{"formula": "C28H26N2Te2", "sg": "P-1", "xc": "r2SCAN+rVV10 shifted to the HSE06 gap", "real part of the refractive index at 589 nm with the electric field 55° off the b axis": 1.80, "real part of the refractive index at 589 nm with the electric field 35° off the b axis": 2.31, "refractive index at 589 nm at 34° to the c axis": 2.68}